Calculated properties

1. Cs₂Au₂I₃Cl₃ [Fmm2, no. 42]: PBE0@PBE calculated band gap 2.30 eV
2. indium gallium aluminum arsenide InGa₂Al₂As₅ [Cm, no. 8], +2% biaxial strain in the (001) plane: HSE06@PBE calculated band gap 1.23 eV
3. gallium aluminum antimonide Ga₂AlSb₃ [P3m1, no. 156]: PBEsol calculated band gap 0.26 eV
4. lithium tantalum niobium oxide Li₂TaNbO₆ [R3, no. 146]: RPBE calculated band gap 3.47 eV
5. SiGe [P-6m2]: PBEsol0 calculated band gap 1.47 eV [experiment: Si0.5Ge0.5 (alloy, amorphous): optical gap 1.43 eV (film, hydrogenated a-Si,Ge:H, about 50 at.% Ge, magnetron sputtered, Tauc plot)]
6. Al2PAs [P3m1]: HSE06@PBE calculated band gap 2.40 eV
7. lithium chromium oxide LiCrO₂ [C2/m, no. 12]: SCAN calculated band gap 2.77 eV
8. tantalum niobium germanide Ta₂NbGe₆ [C222, no. 21], +3% biaxial strain in the (010) plane, other dimensions held: WC calculated band gap 0.00 eV
9. InGa5As6 [Cm]: HSE06@PBE calculated band gap 0.95 eV
10. alpha-quartz SiO₂: rSCAN calculated band gap 6.52 eV [experiment: band gap 9.0 eV (quartz, approximate)]
11. WO3 [Pm-3m], -2% biaxial strain in the (110) plane: HSE06@PBE calculated band gap 2.10 eV [experiment: unstrained WO3 (P21/c): band gap 2.76 eV]
12. lanthanum lutetium aluminum oxide LaLuAl₂O₆ [R32, no. 155]: PBE0@PBE (remark: doubtful) calculated band gap 7.79 eV